Calculated properties

Crystal	Space group	System	Theory	Calculated band gap [eV]
Zr2Ni2Sn	Cmmm	-0.75% biaxial strain in the (010) plane	HSE06	0.0
Ag4TiTe4	I-42m	-4.5% biaxial strain in the (110) plane, other dimensions held	GAM	0.9